Computed values

formula	symmetry	method	standard deviation of the oxygen adsorption energy over the BEEF-vdW ensemble [eV]
ZrMnFe(001) surface	Amm2, #38	the study of adsorption in BEEF-vdW (on RPBE's structures)	0.28